r2SCAN predicts that Nb-doped Σ13 (510)[001] symmetric tilt grain boundary in bcc Mo (one solute atom per 0.76 nm²) (remark: not checked against measurements) has a free-surface segregation energy from a substitutional site in bulk Mo (negative if bound) (solute at its most stable site on either fracture surface) of -0.09 eV.